Simulation summary

r2SCAN meta-GGA predicts that ZrTa4C5 (C2/m, #12) (under biaxial strain of +2.4% in the (001) plane, other dimensions fixed) has a DOS near EF (about ±0.2 eV) of 0.286 states/eV per atom and a mean biaxial stress (tension positive) of 16.76 GPa.
WC gives Mo6GaAs (Pm-3, #200) a DOS near EF (about ±0.2 eV) of 0.466 states/eV per atom.
GGA-PBE gives PdNi3 (P4/mmm) (-2.4% uniaxial strain along [110]) a DOS near EF (about ±0.2 eV) of 1.713 states/eV per atom, an electron spin polarization in an energy window around EF of -78.15 %, a largest local magnetic moment (spin contribution) of 0.747 μ_B, a strain energy per atom of 3.188 meV atom⁻¹ and a σ_uniaxial (tensile > 0) of -3.417 GPa.
GGA-PBEsol predicts that HfTiSiGe (Pm, #6) has a DOS near EF (about ±0.2 eV) of 0.334 states/eV per atom.
GGA-PBE gives Zr2Ti2VN5 (R-3m, #166) (biaxially strained by -1.6% in the (0001) plane) a DOS near EF (about ±0.2 eV) of 0.454 states/eV per atom, a strain energy per atom of 7.450 meV atom⁻¹ and a mean biaxial stress (tension positive) of -7.796 GPa.
RPBE predicts that lanthanum monoxide (Fm-3m, #225) (with the lattice vectors of SmO) has a DOS near EF (about ±0.2 eV) of 0.379 states/eV per atom and an average band velocity magnitude at EF of 9.085 10⁵ m/s.
GGA-PBE predicts that TaZrCN (R3m, #160) has a DOS near EF (about ±0.2 eV) of 0.292 states/eV per atom and an average band velocity magnitude at EF of 7.792 10⁵ m/s.
DFT-LDA predicts that LaNdH6 (R-3m, #166) (biaxially strained by +1.5% in the (0001) plane) has a DOS near EF (about ±0.2 eV) of 0.788 states/eV per atom, an electron spin polarization in an energy window around EF of 96.94 %, a largest local magnetic moment (spin contribution) of 2.953 μ_B, a strain energy per atom of 2.747 meV atom⁻¹ and a mean biaxial stress (tension positive) of 3.281 GPa.
r2SCAN meta-GGA predicts that PdNiSi (P3m1, #156) (ε_[1-100] = +1%, uniaxial) (remark: doubtful: it relaxed to a cell whose proportions differ from the given one's by over 8%) has a DOS near EF (about ±0.2 eV) of 0.394 states/eV per atom, a strain energy per atom of 0.525 meV atom⁻¹ and a σ_uniaxial (tensile > 0) of 1.347 GPa.
DFT-LDA predicts that SnTiTe4 (P-3m1) (at 4.5 GPa) has a DOS near EF (about ±0.2 eV) of 0.568 states/eV per atom.
DFT-LDA gives Sn4SiGe5 (Imm2) (+3% biaxial strain in the (001) plane) a DOS near EF (about ±0.2 eV) of 0.071 states/eV per atom, a strain energy per atom of 14.23 meV atom⁻¹ and a mean biaxial stress (tension positive) of 2.789 GPa.
GGA-PBEsol gives Ta3Nb2C5 (R-3m) a DOS near EF (about ±0.2 eV) of 0.328 states/eV per atom.
PBE+D3(BJ) gives Sb3Ga2PAs4 (R3m, #160) (remark: doubtful: the cells may differ in a second way, such as a distortion that only some of them made, so their differences needn't come from the stated change) a DOS near EF (about ±0.2 eV) of 0.083 states/eV per atom.
GFN1-xTB (tight binding) predicts that ZrPt2Se6 (P-3m1, #164) (biaxially strained by +1.2% in the (0001) plane) (remark: doubtful: it relaxed to a cell whose proportions differ from the given one's by over 8%) has a DOS near EF (about ±0.2 eV) of 0.841 states/eV per atom, a strain energy per atom of 2.168 meV atom⁻¹ and a mean biaxial stress (tension positive) of 1.264 GPa.
WC gives Cr2HfZrN4 (Cmmm) (-4.5% biaxial strain in the (001) plane, other dimensions held) a DOS near EF (about ±0.2 eV) of 0.314 states/eV per atom, an electron spin polarization in an energy window around EF of -2.37 % and a largest local magnetic moment (spin contribution) of 2.368 μ_B.
r2SCAN meta-GGA gives Cd3SnS2Te2 (P4/mmm, #123) (at 0.5 GPa) a DOS near EF (about ±0.2 eV) of 0.137 states/eV per atom.
TPSS gives RbCuInN2 (P-4m2, #115) a DOS near EF (about ±0.2 eV) of 0.899 states/eV per atom.
r2SCAN meta-GGA gives ReMoSe4 (P-6m2, #187) a DOS near EF (about ±0.2 eV) of 0.539 states/eV per atom.
rev-vdW-DF2 predicts that SnZrWSe6 (P3m1) (at 2 GPa) has a DOS near EF (about ±0.2 eV) of 0.240 states/eV per atom.
RPBE predicts that Co2Ni2GeSi3 (Pm, #6) has a DOS near EF (about ±0.2 eV) of 0.394 states/eV per atom.
vdW-DF-cx gives hexagonal nickel monoselenide (under biaxial strain of +2% in the (11-20) plane, other dimensions fixed) a DOS near EF (about ±0.2 eV) of 0.709 states/eV per atom, a strain energy per atom of 9.269 meV atom⁻¹ and a mean biaxial stress (tension positive) of 4.780 GPa.
DFT-LDA gives BiVSe4 (P-6m2) a DOS near EF (about ±0.2 eV) of 0.700 states/eV per atom, an electron spin polarization in an energy window around EF of -24.94 % and a largest local magnetic moment (spin contribution) of 0.759 μ_B.
DFT-LDA predicts that VWSi4 (C2/m, #12) has a DOS near EF (about ±0.2 eV) of 0.331 states/eV per atom.
GGA-PBE gives Hg4Sb (R-3m) (at 1.5 GPa) a DOS near EF (about ±0.2 eV) of 0.371 states/eV per atom.